First-principles data

low-density a-InGaZnO4 model with ρ = 5.53 g·cm⁻³, Ga atom (bonded to 4 O; 3.61 Å from the defect) at an O vacancy (charge +2; the missing O was bonded to 2 In and 2 Zn; nearest metals In at 2.0 Å, Zn at 2.5 Å, In at 2.6 Å, Zn at 3.1 Å and Zn at 3.3 Å); LAK on r²SCAN geometries (remark: such values missed their lab check; a learned potential made the glass; includes a lasting rearrangement of the glass; the sign means little, as η is near 1); C_Q(⁷¹Ga): 13.9 MHz